formula	symmetry	case	functional	remark	vertical photoionization energy (hole release from charge +3) [eV]
monoclinic HfO2	P21/c	Os on Hf's site, net spin 1 μB at charge +3 and 2 μB at charge +2	DD-r2SCAN	the host also self-traps holes; such values missed their lab check	1.61